DFT results

| crystal | symmetry | case | method | remark | result |
|---|---|---|---|---|---|
| Cu2Ge4Sb5As | Cm | - | SevenNet-0 (machine-learned potential) | - | softest optical mode frequency at q = 0 (negative if unstable) 32.53 cm^-1 |
| InRu2Ta | Fm-3m | - | HSE12s | - | softest optical mode frequency at q = 0 (negative if unstable) 150.3 cm^-1 |
| In3PAsSb | Imm2 | - | GGA-PBEsol | - | softest optical mode frequency at q = 0 (negative if unstable) 40.02 cm^-1; average lattice thermal conductivity at room temperature 10.11 W/mK; direction-averaged lattice contribution to the thermal conductivity at room temperature with every element isotopically pure 10.14 W/mK |
| GaCoHfMg | F-43m | - | HSE | doubtful: a missing or small moment may come from starting with too little spin, or none | softest optical mode frequency at q = 0 (negative if unstable) 104.4 cm^-1 |
| YScAu2Ge2 | P3m1 | - | MACE-MPA-0 (machine-learned potential) | - | softest optical mode frequency at q = 0 (negative if unstable) 69.38 cm^-1 |
| CoWTa2 | Fm-3m | - | AM05 | - | softest optical mode frequency at q = 0 (negative if unstable) 155.3 cm^-1 |
| Zr2S2SeTe | P3m1 | biaxially strained by +1.5% in the (0001) plane | rVV10 | - | softest optical mode frequency at q = 0 (negative if unstable) 25.88 cm^-1 |
| GaCd2CuTe4 | I-4 | - | HSE12s | - | softest optical mode frequency at q = 0 (negative if unstable) 45.01 cm^-1 |
| PbAt2 | P63mc | +1.2% strain applied along the [11-20] axis | DFT-LDA | - | softest optical mode frequency at q = 0 (negative if unstable) 14.30 cm^-1 |
| ScCuS2 | I-42d | - | GGA-PBEsol | - | softest optical mode frequency at q = 0 (negative if unstable) 57.03 cm^-1; average high-frequency dielectric constant 8.679; long-wavelength index of refraction (isotropic average) 2.946 |
| GePbCSn | Cc | pressure: 5 GPa | PET-OMAD-S (machine-learned potential) | - | softest optical mode frequency at q = 0 (negative if unstable) 43.86 cm^-1 |
| CuSr2O2F2 | I4/mmm | - | HSE | - | softest optical mode frequency at q = 0 (negative if unstable) 122.2 cm^-1 |
| PbZn2YMg | I-4m2 | - | AM05 | - | softest optical mode frequency at q = 0 (negative if unstable) 73.58 cm^-1 |
| Ga6InP5As2 | R3m | -2.25% strain applied along the [11-20] axis | PET-OMat-S (machine-learned potential) | - | softest optical mode frequency at q = 0 (negative if unstable) 32.26 cm^-1 |
| BiY2Te | R-3m | - | r²SCAN | - | softest optical mode frequency at q = 0 (negative if unstable) 103.2 cm^-1 |
| SnZnSeTe | P63mc | - | rVV10 | - | softest optical mode frequency at q = 0 (negative if unstable) 13.51 cm^-1 |
| SnZnPdSc | F-43m | - | GGA-PBEsol | - | softest optical mode frequency at q = 0 (negative if unstable) 100.4 cm^-1 |
| SnWTa2S8 | P3m1 | same cell size and shape as Ta2WSnSe8 | r2SCAN+rVV10 | - | softest optical mode frequency at q = 0 (negative if unstable) -85.49 cm^-1 |
| Sn2Zn2As3Sb | C2 | biaxially strained by -0.8% in the (001) plane | GGA-PBEsol | - | softest optical mode frequency at q = 0 (negative if unstable) 52.29 cm^-1 |
| GaInPSb | P21/m | - | PET-MAD-S 1.6 (machine-learned potential) | - | softest optical mode frequency at q = 0 (negative if unstable) 25.24 cm^-1 |
| ordered Cd0.5Zn0.5Te | Pmm2 | - | Stillinger-Weber (force field) | - | softest optical mode frequency at q = 0 (negative if unstable) 31.86 cm^-1 |
| ordered Sn0.25Si0.375Ge0.375 | Pm | -1% strain applied along the [001] axis | SevenNet-0 (machine-learned potential) | - | softest optical mode frequency at q = 0 (negative if unstable) 51.61 cm^-1 |
| Ga3InP2As2 | R3m | - | GFN1-xTB (tight binding) | - | softest optical mode frequency at q = 0 (negative if unstable) 33.12 cm^-1 |
| Zn6CdS7 | R3m | [11-20]–[0001] shear strain: +5.4% | GGA-PBEsol | - | softest optical mode frequency at q = 0 (negative if unstable) 30.14 cm^-1 |
| ordered Cs0.4Li0.6H | C2/m | - | GGA-PBEsol | - | softest optical mode frequency at q = 0 (negative if unstable) 45.73 cm^-1; average high-frequency dielectric constant 3.652; long-wavelength index of refraction (isotropic average) 1.911 |
| BaZnO2 (barium zincate) | P3121 | -1.2% strain applied along the [0001] axis | r²SCAN | - | softest optical mode frequency at q = 0 (negative if unstable) 77.58 cm^-1; average high-frequency dielectric constant 3.872; long-wavelength index of refraction (isotropic average) 1.968; optical birefringence (extraordinary minus ordinary) 0.009 |
| CaSrNI | R-3m | - | r²SCAN | - | softest optical mode frequency at q = 0 (negative if unstable) 49.27 cm^-1 |
| SrCuO2 | Cmcm | -2% biaxial strain in the (010) plane | PET-OMAD-S (machine-learned potential) | - | softest optical mode frequency at q = 0 (negative if unstable) 80.28 cm^-1 |
| RbAgCl2 | P4/nmm | - | r²SCAN | - | softest optical mode frequency at q = 0 (negative if unstable) 28.95 cm^-1 |
| SnLi2Cs2O4 | C2/m | - | r²SCAN | - | softest optical mode frequency at q = 0 (negative if unstable) 54.62 cm^-1; average high-frequency dielectric constant 3.739; long-wavelength index of refraction (isotropic average) 1.934 |
| Rh5Mg | R32 | pressure: 12 GPa | PET-OMAD-S (machine-learned potential) | - | softest optical mode frequency at q = 0 (negative if unstable) 145.1 cm^-1 |
| ordered RbBr0.75I0.25 | Cmmm | - | LC-ωPBE | - | softest optical mode frequency at q = 0 (negative if unstable) 30.25 cm^-1 |